Calculated properties

Compound, Case, Method, Remark, Result
a-HfO₂ with OH coverage of 6.7 nm⁻², "surface Hf atom (bonded to 7 O, and to O of the adsorbate; 3.7 Å below the adsorbate-free surface's top heavy atom) beside reacted HCOOH (split into CHO2 (on Hf) and H (on O)), coverage 0.84 per nm²", r²SCAN ΔSCF on r²SCAN+rVV10 geometries, "its lab check passed, but had no case like this; one small patch, and a learned potential made the glass; other products may be lower; less sure for a transition metal in a compound", core-level Hf 4f7/2 binding-energy shift (relative to the substrate's own line) 0.43 eV; initial-state part of the Hf 4f7/2 shift (relative to the substrate's own line) 0.41 eV; final-state (screening) part of the Hf 4f7/2 shift (relative to the substrate's own line) 0.02 eV
a-SiO₂ with OH coverage of 4.1 nm⁻², "Hf atom (in C2H6HfO2; bonded to 2 O, and to 3 O of the surface) of the adsorbed product of the step O-H* + O-Hf(OMe)3* → (O)2Hf(OMe)2* + MeOH (earlier: Hf(OMe)4 monomer binds at O-H and loses OMe as MeOH), coverage 0.69 per nm²", r²SCAN ΔSCF on r²SCAN+rVV10 geometries, "not checked against measurements; one small patch, and a learned potential made the glass; the surface is metastable, as it has a lower form; the product may have lower forms; less sure for a transition metal in a compound", core-level Hf 4f7/2 binding-energy shift (relative to Hf bonded to 4 O in gaseous Hf(OMe)4) 0.96 eV; initial-state part of the Hf 4f7/2 shift (relative to Hf bonded to 4 O in gaseous Hf(OMe)4) 1.55 eV; final-state (screening) part of the Hf 4f7/2 shift (relative to Hf bonded to 4 O in gaseous Hf(OMe)4) -0.59 eV